CaCo4Zn8 (No. 139) by DFT-r2SCAN → magnetisation 0.35 T, spin polarisation at Fermi level 17 %
FeNi2Cu (No. 47) by DFT-r2SCAN → magnetisation 1.12 T, spin polarisation at Fermi level -48 %